| crystal | case | theory | remark | result |
|---|---|---|---|---|
| gaseous bis(dimethylamino)silane (SiH2(NMe2)2) | C atom (bonded to 3 H and N; one of 4 alike), isolated molecule | HSE06 ΔSCF on r2SCAN+rVV10 geometries | - | core-level C 1s binding energy (from the vacuum level, calibrated to one measured line) 291.27 eV; core-level C 1s binding-energy shift (relative to C bonded to 4 H in gaseous CH4) 0.43 eV |
| α-cristobalite SiO2(101) surface with 4.9 single silanol groups per nm² | O atom (in C2H7O2Si; bonded to H and O; accepting an H bond from O, donating an H bond to O) of the adsorbed product of the step O-SiMe2(NMe2)* + H2O2 → O-SiMe2(OOH)* + HNMe2 (earlier: SiMe2(NMe2)2 binds at O-H and loses NMe2 as HNMe2), θ = 0.61 nm⁻² | r2SCAN ΔSCF on r2SCAN+rVV10 geometries | not checked against measurements; the product may have lower forms | initial-state part of the O 1s shift (relative to O bonded to H and O in gaseous H2O2) 0.31 eV |